DFT results

At the transition-state theory on ωB97M-V//r2SCAN+rVV10 with a CCSD(T) cluster correction level, the etch step (*Ge)2SiF2 + HF(g) → (*Ge)SiF3 + *GeH (HF breaking the Si-Ge back bond; once the site has reacted with 1 F2; Ge in place of two of the site's Si neighbours) on F-terminated Si(100)-(2×1), one F per dimer atom (1.18 nm^2 surface supercell) (remark: r2SCAN+rVV10 missed its lab check on barriers) shows a log10 of the pseudo-first-order rate constant in s⁻¹ per free site, from the gas at 1 Torr and 25 °C of -19.0, a log10 of the pseudo-first-order rate constant in s⁻¹ per free site, from the gas at 1 Torr and 250 °C of -9.7, a log10 of the pseudo-first-order rate constant in s⁻¹ per free site, from the gas at 1 Torr and 600 °C of -4.7, a log10 k (k in s⁻¹) at 25 °C, starting from the adsorbed state of -13.9, a log10 k (k in s⁻¹) at 250 °C, starting from the adsorbed state of -2.7 and a log10 k (k in s⁻¹) at 600 °C, starting from the adsorbed state of 3.2. At the transition-state theory on HSE06-D3(BJ)//r2SCAN+rVV10 with a CCSD(T) cluster correction level, the etch step (*O)2SiF2 + CF2(g) → (*O)SiF2-CF2-*O (CF2 inserting into the Si-O back bond; once the site has reacted with 1 HF) on amorphous SiO2 surface with a coverage of 4.1 OH/nm² (cleaving the 1.61 Å bond of one Si at the site, initially bound to F (1.57, 1.58 Å) and O (1.59, 1.61 Å), 1.45 nm² slab cell) (remark: r2SCAN+rVV10 missed its lab check on barriers; one patch of a glass that a learned potential made; one site of one small amorphous model; the surface is metastable, as it has a lower form) shows a common logarithm of the rate in s⁻¹ per empty site for crossing the barrier from the gas at 1 Torr and 25 °C of -10.9, a common logarithm of the rate in s⁻¹ per empty site for crossing the barrier from the gas at 1 Torr and 250 °C of -5.9, a common logarithm of the rate in s⁻¹ per empty site for crossing the barrier from the gas at 1 Torr and 600 °C of -3.0, a log₁₀ of the surface reaction rate constant k (s⁻¹) from the adsorbed state at 25 °C of -5.1, a log₁₀ of the surface reaction rate constant k (s⁻¹) from the adsorbed state at 250 °C of 2.0 and a log₁₀ of the surface reaction rate constant k (s⁻¹) from the adsorbed state at 600 °C of 5.7.